DFT results

Q: What does r²SCAN and r²SCAN+rVV10 give for hexagonal tripotassium bismuthide [P63/mmc]?
A: The highest polar longitudinal frequency is 133 cm-1.

Q: What does r²SCAN+U and HSE06 give for MgTi2VO6 [R3]?
A: The highest polar longitudinal frequency is 734 cm-1.

Q: What does PBEsol+U give for Sr2Co(BO3)2 [C2/m]?
A: The highest polar longitudinal frequency is 1362 cm-1.

Task: estimate the r2SCAN result for SrSbF7 [P-1].
Answer: highest polar longitudinal frequency 712 cm-1

Task: estimate the PBEsol+U result for SrCaV2O6 [Pmc21].
Answer: highest polar longitudinal frequency 753 cm-1

Task: estimate the r²SCAN+U and HSE06 result for Na2MnSiO4 [Pc].
Answer: highest polar longitudinal frequency 983 cm-1

Q: What does r2SCAN give for Ba3Mg2Cu2P4 [P-3m1]?
A: The highest polar longitudinal frequency is 368 cm-1.

Task: estimate the r²SCAN+U+rVV10 and HSE06 result for molybdenum(IV) fluoride [P1].
Answer: highest polar longitudinal frequency 720 cm-1

Task: estimate the r2SCAN result for rhombohedral B4C [R-3m].
Answer: highest polar longitudinal frequency 1783 cm-1

Q: What does r2SCAN give for Cu2ScAlO4 [P-3m1]?
A: The highest polar longitudinal frequency is 807 cm-1.

Q: What does r2SCAN give for caesium cadmium nitrite [R3]?
A: The highest polar longitudinal frequency is 1400 cm-1.

Q: What does r²SCAN and r²SCAN+rVV10 give for calcium amidoborane [C2]?
A: The highest polar longitudinal frequency is 3528 cm-1.

Task: estimate the r²SCAN and r²SCAN+rVV10 result for Cs3CdI5 [Pnma].
Answer: highest polar longitudinal frequency 170 cm-1

Task: estimate the r²SCAN+U and HSE06 result for Mn3Fe2Ge3O12 garnet.
Answer: highest polar longitudinal frequency 808 cm-1

Q: What does r²SCAN and r²SCAN+rVV10 give for BaSr2CaTe4 [P2/m]?
A: The highest polar longitudinal frequency is 185 cm-1.

Task: estimate the r²SCAN+U+rVV10 and HSE06 result for MnTa2F12 [P-1].
Answer: highest polar longitudinal frequency 738 cm-1

Q: What does r²SCAN+U and HSE06 give for NiSbF5 [P-1]?
A: The highest polar longitudinal frequency is 570 cm-1.

Task: estimate the r²SCAN+U and HSE06 result for AgNiGaF6 [P-31c].
Answer: highest polar longitudinal frequency 540 cm-1

Q: What does r2SCAN give for double perovskite Ba2ScTaO6?
A: The highest polar longitudinal frequency is 693 cm-1.

Q: What does r²SCAN+U give for Mg2Ni3O8 [C2/m]?
A: The highest polar longitudinal frequency is 727 cm-1.

Q: What does r²SCAN+U and HSE06 give for iron(III) arsenate [Imma]?
A: The highest polar longitudinal frequency is 990 cm-1.

Task: estimate the r²SCAN+U and HSE06 result for La4MgTi3O12 [P-1].
Answer: highest polar longitudinal frequency 691 cm-1

Q: What does r²SCAN+U+rVV10 and HSE06 give for Cs3CoCl5 [I4/mcm]?
A: The highest polar longitudinal frequency is 332 cm-1.

Q: What does r²SCAN+U give for LaCu3Co4O12 [Im-3]?
A: The highest polar longitudinal frequency is 688 cm-1.